Computed values

- B<sub>4</sub>P<sub>2</sub>AsSb (space group R3m, #160): GGA-PBEsol volume per atom 14 Å^3/atom
- YNbO<sub>4</sub> (space group Cmmm, #65): SevenNet-l3i5+D3(BJ) (machine-learned potential) (remark: without LO-TO splitting) maximum zone-center phonon frequency (no LO-TO splitting) 776 cm-1 [measured: YNbO4 (M fergusonite (monoclinic), C2/c): highest zone-centre phonon 832 cm⁻¹ (Raman-active modes only, Raman spectroscopy)]
- Ba<sub>2</sub>SrRuSe<sub>6</sub> (space group R-3, #148): MACE-MPA-0 (machine-learned potential) formation energy from the elements -1.1 eV per atom
- ordered AgBr<sub>0.2</sub>I<sub>0.8</sub> (space group I4/mmm, #139): HSE06 hybrid DFT calculated direct gap E<sub>g</sub>,dir 3.213 eV